crystal	space group	system	method	remark	result
YbMn$_2$Sn$_2$	I4/mmm, tetragonal	-	MS-B86bl	not the ground state; 4f moments left out	DOS within ~0.2 eV of E$_F$ 0.533 states/eV per atom; spin polarisation in the vicinity of the Fermi level -20.54 %; largest local spin magnetic moment μ$_{spin}$ 3.920 μB
Mn$_3$AlB$_4$	Pmmm, orthorhombic	-	PBEsol	-	DOS within ~0.2 eV of E$_F$ 0.441 states/eV per atom; spin polarisation in the vicinity of the Fermi level 17.64 %; largest local spin magnetic moment μ$_{spin}$ 1.620 μB; MAE per atom (> 0 for easy axis) 0.018 meV atom⁻¹; MAE density (easy axis if positive) 0.353 MJ/m³; m$_L$ (most magnetic element) -0.005 μB
Hf$_2$Nb$_3$N$_4$	P$\bar{3}$m1, trigonal	on the lattice of Hf2Zr3N4	r²SCAN-L	-	DOS within ~0.2 eV of E$_F$ 0.376 states/eV per atom
LuTi$_2$Ir$_2$	I4/mmm, tetragonal	-	r2SCAN	-	DOS within ~0.2 eV of E$_F$ 0.862 states/eV per atom